TiPt₄ (Imma, no. 74) was studied in r2SCAN, where its cell volume per atom equals 15 Å3/atom.

Within HISS, an ultrathin sheet of MnAsSe₄ is found to have a highest spin magnetic moment among all atomic sites of 3.545 Bohr magnetons.

Within HSE06, K_Sr in Ba₃Sr₂In₄ (P3̄m1, no. 164) (substituted fraction x = 1/8) (remark: doubtful: it includes the strain energy of another functional's geometry) is found to have a substitution energy of 1.0 eV.

a (110)-oriented NaPoSe₂ surface (I4₁/amd, no. 141) (8.4-Å-thick slab) was studied in r²SCAN+SOC, where its ionisation energy equals 4.4 eV.

Within r²SCAN+D3(BJ), Nb_Mo in TaWMo₂Se₈ (Imm2, no. 44) (substituted fraction x = 1/4) is found to have a lattice parameter along the a axis of 3.361 angstrom, a cell parameter along the b axis of 25.72 angstrom, a c lattice constant of 5.823 angstrom, a mean dopant-site bond length (CN = 6) of 2.568 angstrom and a volume change per atom of 0.716 %.

A neutral Pd vacancy in Ti4Nb3Pd (Pmmm) (32-atom cell) was studied in HSE06, where its density of states within about 0.4 eV of the Fermi energy equals 1.158 states/eV per atom.

ScNi₅ (P6/mmm, no. 191) was studied in optB88-vdW+SOC, where its density of states within about 0.4 eV of the Fermi energy equals 1.151 states/eV per atom, its highest spin magnetic moment among all atomic sites equals 0.317 Bohr magnetons and its largest magnitude of the atomic orbital moment μ_L equals 0.022 Bohr magnetons.

a (111)-oriented Rb₂MnI₆ surface (Fm3̄m, no. 225) (6.4-Å-thick slab) was studied in mTASK, where its highest spin magnetic moment among all atomic sites equals 4.019 Bohr magnetons.

CaB₂N₃H₁₃ (P2₁/c, no. 14) was studied in r²SCAN+D4 (remark: doubtful: it includes the strain energy of another functional's geometry), where its heat of formation equals -0.5 eV/atom.

a (100)-oriented Ta₄WC₅ surface (C2/m, no. 12) (18.0-Å-thick slab) was studied in r2SCAN, where its WF equals 4.3 eV.

Within vdW-DF-cx, the (001) surface of Mg3WN3 (Cmcm) (6.6 Å film) is found to have a WF of 3.1 eV.

Within PBEsol, Mn₅NiCo₄ (P4/mmm, no. 123) is found to have a density of states within about 0.4 eV of the Fermi energy of 0.876 states/eV per atom, a spin polarization near E_F of 57.16 % and a highest spin magnetic moment among all atomic sites of 3.146 Bohr magnetons.

A sheet of InGa3TeSe3 (Cm) (2 layers) was studied in HISS (remark: doubtful), where its electron affinity equals 4.0 eV.

Within HSE06, Ag substituting for Cu (site 2 of 2) in Cu4NiSi2S7 (P1) (1 in 8) is found to have a total spin magnetic moment of the cell of 4 Bohr magnetons and a highest spin magnetic moment among all atomic sites of 1.460 Bohr magnetons.

Within SevenNet-l3i5+D3(BJ) (machine-learned potential), Bi₂OS₂ (C2/m, no. 12) is found to have a heat of formation of -0.7 eV/atom.

Mo12Co3Ir (Fm-3) was studied in PBEsol, where its density of states within about 0.4 eV of the Fermi energy equals 1.069 states/eV per atom, its spin polarization near E_F equals -15.40 %, its highest spin magnetic moment among all atomic sites equals 1.131 Bohr magnetons and its energy relative to the composition-weighted average of Mo₃Ir and Mo₃Co in their Pm3̄n forms equals -1.223 meV per atom.

Within HSE06, TlHfS₂F (P2₁/m, no. 11) is found to have a calculated widest band gap in the vicinity of the Fermi level of 2.224 eV and a calculated highest occupied to lowest unoccupied eigenvalue gap of 2.224 eV.

Within HSE12s, a (112̄0)-oriented TaTi₂O₆ surface (P3̄1m, no. 162) (7.4-Å-thick slab) is found to have a net magnetic moment μ of 0.1 μ_B/atom.

gamma-Ba₄Ta₂O₉ (P6₃/m, no. 176) was studied in SOGGA11, where its calculated widest band gap in the vicinity of the Fermi level equals 4.546 eV and its calculated highest occupied to lowest unoccupied eigenvalue gap equals 4.546 eV.

Cu substituting for Mg (site 1 of 5) in Mg12In3Bi (P4/mmm) (1 in 24) was studied in HSE06 (remark: doubtful), where its density of states within about 0.4 eV of the Fermi energy equals 0.330 states/eV per atom.

Within PBEsol, a (112̄0)-oriented ScPbIO₆ surface (P312, no. 149) (5.4-Å-thick slab) is found to have an electron affinity of 5.0 eV.

Within HSE06, a neutral Li interstitial in CaCuO2 (P4/mmm) (32-atom cell) is found to have a density of states within about 0.4 eV of the Fermi energy of 0.120 states/eV per atom.

The (001) surface of Ti2As (I4/mmm) (21.1 Å film) was studied in optB88-vdW (remark: doubtful: it includes the strain energy of another functional's geometry), where its surface formation energy equals 1.7 J m-2.

Within LDA, a (110)-oriented SrGa₂Al surface (Pnma, no. 62) (9.1-Å-thick slab) (remark: doubtful: it includes the strain energy of another functional's geometry) is found to have a surface formation energy of 1.0 J m-2.

Within HSE06, V_Sc (q = 0) (14-fold site) in Sc₄PdGa₃ (P4/mmm, no. 123) (32-atom supercell, elemental reference states) (remark: doubtful: it includes the strain energy of another functional's geometry) is found to have an E_f of 2.0 eV.

Ag_Cu in Ba₂CuO₄ (I4/mmm, no. 139) (substituted fraction x = 1/5) was studied in r2SCAN, where its substitution energy equals 1.1 eV.

Within PBEsol, the (10-10) surface of YAuSi (P-62m) (18.0 Å film) is found to have a WF of 3.1 eV.

The (010) surface of MgNiSi (Pnma) (5.9 Å film) was studied in HSE12s, where its WF equals 4.3 eV.

a (110)-oriented MgPtAs surface (F4̄3m, no. 216) (6.4-Å-thick slab) was studied in vdW-DF-cx, where its WF equals 4.4 eV.

Within PBEsol, Ca₂Sc₂Sb₂P (I4/mmm, no. 139) is found to have a cell volume per atom of 26 Å3/atom.

Within HISS, SnGe₁₁ (R3, no. 146) is found to have a density of states within about 0.4 eV of the Fermi energy of 0.008 states/eV per atom.

Within AM05, the (11-20) surface of NiPtO3 (R-3) (5.1 Å film) (remark: not the ground state) is found to have a net magnetic moment μ of 0.2 μ_B/atom.